1. NiSi2 [Fm-3m], Sn on Ni's site, rich limits set by the pure elements or spontaneous vacancies, ignoring other compounds: optB86b-vdW on r2SCAN geometries (remark: not checked against measurements) solution energy of Sn under Ni-rich conditions, relative to bulk Sn 4.97 eV, solution energy of Sn under Si-rich conditions, relative to bulk Sn 3.99 eV
2. SiO2 (amorphous, surface OH: 4.1 nm⁻²), gain peak (mostly the O-H stretch of hydrogen-bonded OH bonded to Si; the lower in wavenumber of 2 such) in the infrared difference spectrum (after less before, reacting groups only, field normal to the surface, 20 cm-1 line width) of the step O-H* + Si(nPr)(OMe)3 → O-Si(OMe)3* + C3H8, slab model with a cell area of 1.5 nm²: r2SCAN+rVV10 (remark: not checked against measurements; one small patch, and a learned potential made the glass; the product may have lower forms) IR intensity increase ΔI per cell, as one line of the same peak height 39 km/mol
3. reaction RuCl2(CO)3(g) + Al(CH3)3(g) → RuAl(s) + 1/2 C2H6(g) + 2 CH3Cl(g) + 3 CO(g): rev-vdW-DF2 (remark: this method missed its lab check, putting depositions too far uphill) E_elec(products) − E_elec(reactants) 1.01 eV, reaction Gibbs energy at 200 °C with all gaseous species at partial pressures of 1 bar -1.02 eV, reaction Gibbs energy at 300 °C with all gaseous species at partial pressures of 1 bar -1.42 eV, reaction Gibbs energy at 400 °C with all gaseous species at partial pressures of 1 bar -1.81 eV
4. β-Si3N4(0001) (6.0 NH2/nm², 6.0 NH/nm²), Si atom (in Cl4Si2; bonded to Cl and Si, and to N of the surface) of the adsorbed product of the step N-Si(SiCl3)Cl2* + H → N-Si(SiCl3)Cl* + HCl (earlier: Si2Cl6 binds at N-H and loses Cl as HCl; SiCl3 = trichlorosilyl), 0.67 nm⁻² coverage: r2SCAN ΔSCF on r2SCAN+rVV10 geometries (remark: its lab check passed, but had no case like this; the product may have lower forms) initial-state term of ΔE_B(Si 2p3/2) relative to the substrate line 1.15 eV
5. amorphous 1:3:2 indium-gallium-zinc oxide, Zn atom (bonded to 5 O; 3.65 Å from the defect) at an O vacancy (charge +2; the missing O was bonded to 1 In and 2 Ga; nearest metals Ga at 2.4 Å, In at 2.5 Å, Ga at 2.5 Å, Zn at 2.9 Å and Zn at 3.3 Å): r²SCAN (remark: such values missed their lab check; a learned potential made the glass) ⁶⁷Zn quadrupolar coupling constant C_Q 14.2 MHz, quadrupolar asymmetry parameter η_Q 0.88
6. MoS2 [P63/mmc], 2H polytype, in tension along [10-10], other stresses relaxed: optB88-vdW true tensile stress σ at ε = 15% 19.6 GPa, true tensile stress σ at ε = 17.5% 21.3 GPa, true tensile stress σ at ε = 20% 22.6 GPa, true tensile stress σ at ε = 22.5% 23.6 GPa, true tensile stress σ at ε = 25% 24.1 GPa, true tensile stress σ at ε = 27.5% 24.0 GPa
7. amorphous La2O3, reaction La-O + NH3 → La-NH2 + H-O of one molecule with one La-O bond, at one 2.46 Å bond picked as typical, with the attacked La bonded to 7 O, and the leaving O to 4 La at angles of 104°, 106° and 135° to the bond: r2SCAN+rVV10 (remark: not checked against measurements; a learned potential made the glass; other bonds change too; the search is unsure in glasses with a metal; includes a lasting rearrangement of the glass) initial-state energy (molecule next to the bond) referenced to the free gas and the bare glass -0.45 eV
8. amorphous 10:1:1 indium-gallium-zinc oxide, In atom (bonded to 4 O; to 5 O without the defect; 2.42 Å from the defect) at an O vacancy (charge 0; the missing O was bonded to 3 In and 1 Ga; nearest metals Ga at 1.7 Å, In at 1.9 Å, In at 2.4 Å, In at 2.9 Å and In at 3.5 Å): r²SCAN (remark: not checked against measurements; a learned potential made the glass; with the core hole its sign may differ) initial-state contribution to the In 1s binding energy shift from the average over In atoms in the defect-free film 0.36 eV, In 1s binding energy shift without final-state effects, relative to the same atom in the absence of the defect 0.38 eV
9. amorphous Ga-Zn-O with Ga:Zn = 5:1, Ga atom (bonded to 4 O; 3.59 Å from the defect) at interstitial H (charge -1; as H on metal; nearest metals Ga at 1.6 Å, Ga at 2.3 Å, Ga at 2.6 Å, Ga at 3.0 Å and Ga at 3.2 Å): HSE06 on r2SCAN geometries (remark: such values missed their lab check; a learned potential made the glass; usually not the lowest form at this charge) ⁷¹Ga QCC (C_Q) -35.2 MHz
10. H-passivated Si(100)-2×1 (one H on every dimer atom) after H-to-Br exchange at an areal density of 5.1 nm⁻², recoil ejection of SiBr from the surface, center-of-mass impulse on SiBr along the outward normal, with its Si atom 2.08 Å below the highest atom and 3 Si-Si bonds to the substrate, cell area 1.18 nm², T = 0 K: r²SCAN mean length of its Si–Si bonds with the surface prior to the kick 2.38 Å, pre-kick Si-Br bond length in the group 2.23 Å, sum of Bader charges over the group's atoms prior to recoil -0.07 e
11. [TiO(C6H5NO2)(H2O)4]²⁺ in aqueous solution, octahedral, singlet, ligand bound by 1 carboxyl O, protonated at ring N; ligand, in any protonation state: picolinate: ωB97M-V/SMD//B3LYP-D4 with 12 explicit outer waters total IAO charge of the explicit outer hydration shell 0.52 e
12. ZrO2 + 6.25 at.% Lu (cation basis), orthorhombic Pbca, antipolar, with 1.56% of O sites empty to balance the dopant charge, in-plane cell vectors of the polar phase's (001) plane scaled by 0% biaxial strain, own orientation of lowest energy, one special quasi-random Zr30Lu2O63 cell: HSE06 on r2SCAN+rVV10 geometries (remark: not checked against measurements) ΔE relative to the polar Pca2_1 film -1.8 meV per formula unit
13. reaction of In(OH)2(H2O)-OGa(OH)2(H2O) with HF2⁻ in water breaking the In-O bond (cluster model of an In, Ga, Zn or Sn oxide such as IGZO or ITO), plus 3 explicit H2O, etchant conc. 1 M, route beginning with attachment of the incoming group to the metal: ωB97M-V/C-PCM//B3LYP-D4 (remark: this method missed its lab check; includes the metal's uptake of water; the metal may hold too few waters; forms with a further bridge, which can be much lower, were left out) G_rel(TS2) at 25 °C (In–F bond making, isolated reactants = 0) -66.0 kJ mol⁻¹
14. amorphous Ga-Zn-O with Ga:Zn = 1:5, Zn atom (bonded to 4 O; 3.20 Å from the defect) at an O vacancy holding one H (charge -1; as H on metal; the missing O was bonded to 5 Zn; nearest metals Zn at 2.0 Å, Zn at 2.0 Å, Zn at 2.2 Å, Zn at 2.4 Å and Zn at 2.5 Å): r²SCAN (remark: not checked against measurements; a learned potential made the glass; it may ionize in a larger cell; metals trap two of the electrons, and in HSE06 such forms are almost never as stable as charge +1; without the cell's charged background, about 0.2 eV higher per unit of positive charge; with the core hole its sign may differ) initial-state contribution to the Zn 1s binding energy shift from the average over Zn atoms in the defect-free film -0.13 eV, Zn 1s binding energy shift without final-state effects, relative to the same atom in the absence of the defect 0.00 eV
15. bare Cu2O(111), C atom (bonded to O and Mo; one of 4 alike) of intact adsorbed Mo(CO)6, coverage 0.81 per nm²: PBEsol ΔSCF on r2SCAN+rVV10 geometries (remark: its lab check passed, but had no case like this; another termination may be more stable; the surface is metastable, as it has a lower form; partly dissociated, with a bond stretched by over 18%; includes a rearrangement of the slab; a bond of the surface opens; less sure, as electrons probably drifted into a level that the hole pulls down) binding energy E_b of the carbon 1s level with respect to the vacuum level of the surface without adsorbates (calibrated to one measured line) 291.90 eV
16. HfZrO4 [Pc], Ti on Hf's site next to interstitial H, polar orthorhombic phase, Hf and Zr in alternate (001) planes, charge -3, spin 1, about C1 symmetry, nucleus: Hf with 7 O at 2.06 to 2.23 Å, 3.47 Å from the atom with the most spin: PBEsol on HSE06 geometries Voronoi atomic spin population ρ 0.013 electrons
17. nitrogen-vacancy–oxygen complex near the interface of Al2SiO5-capped GaN(0001), at a depth of 1.5 Å in GaN, measured from interface 1 between its Ga face (0001) and Al2SiO5: HISS (remark: one site in one model; shallow levels aren't counted) lowest-energy charge state over the entire GaN bandgap 1 e
18. Zn4SeS3 [P-43m], Ni_i defect, ordered alloy: DD-RSH-CAM (remark: a lower state may be missing; less sure for a partly filled d or f shell; this method missed its lab check) (2+/+) defect level above the top of the valence band 1.78 eV, (2+/+) defect level below the bottom of the conduction band 1.93 eV
19. C-type yttria, Hf_Y–N_O, charge +1, spin 1/2, on the Y site with 6 O at a mean 2.28 Å, about C1 symmetry, nucleus: O with 4 Y at 2.24 to 2.32 Å, 3.04 Å from the atom with the most spin: r2SCAN on HSE06 geometries ¹⁷O NQCC -0.76 MHz, Voronoi atomic spin population ρ 0.014 electrons
20. niobium [Im-3m], Nb-site Y impurity at the screw dislocation (b = 1/2⟨111⟩), Burgers vector b = 1/2⟨111⟩, ξ = ⟨111⟩, linear defect density of 1 per 8.5 Å: RPBE on PBEsol geometries (remark: the same calculation in r2SCAN missed its lab check in other metals) binding energy to the dislocation (positive = attractive) 0.36 eV
21. rhodium metal [Fm-3m], Cu impurity on the (111) surface, Cu substituting for a surface-layer Rh atom at the foot of the close-packed B-type step (triangular microfacet) on unreconstructed vicinal (332), terrace width 12.3 Å, one Cu per 8.0 Å of step: PBEsol (remark: converged only to about 0.04 eV) work function change relative to the clean surface 0.06 eV
22. solid Mn(C4H11NO)(acac)2 (C4H11NO has SMILES CN(C)CCO), molecular solid, space group: P-1, formula units per primitive cell: 2: rev-vdW-DF2 (remark: this method missed its lab check on differences between like compounds; probably too high, as the crystal has no thermal expansion or disorder) solid-to-vapor entropy change at 1 bar and 298 K 273 J/(mol K)
23. anatase-phase TiO2 with 1 Pb substituted for Ti and 2 H inserted interstitially in a cell of 16 formula units, most stable configuration found, cell and ions fully relaxed, C2 symmetry, ideal anatase axes (a ≤ b), single-domain response at fixed strain, T = 0 K: PBEsol (remark: the same calculation in r2SCAN+rVV10 missed its lab check) dielectric constant along b between fields of ±1 MV/cm 46.1, polarisation response to a 1 MV/cm field along b, in the less polarisable sense 3.99 μC cm⁻², b-axis energy storage density (ESD) at 1 MV/cm in the stiffer sense 1.99 J/cm³, field-induced polarization at 1 MV/cm along b in the softer sense 4.00 μC cm⁻², stored energy density ∫E dP from 0 to 1 MV/cm along b, on the softer side of the P–E curve 2.00 J/cm³
24. gas-phase ligand exchange Pt(acac)2 + AlI3 → Pt(acac)I + Al(acac)I2, acac: acetylacetonate: ωB97M-V//ωB97X-D3(BJ) (remark: not checked against measurements) molar reaction enthalpy Δ_rH at T = 298 K -68.9 kJ mol⁻¹, ΔG_rxn (100 °C, 1 bar) -85.0 kJ mol⁻¹, ΔG_rxn (200 °C, 1 bar) -89.3 kJ mol⁻¹, ΔG_rxn (300 °C, 1 bar) -93.6 kJ mol⁻¹, ΔG_rxn (400 °C, 1 bar) -97.9 kJ mol⁻¹